DFT results

According to HISS, the PbHg4Se5(100) surface (Imm2, no. 44) (film thickness 8.8 Å) has an electron affinity of 3.98 eV.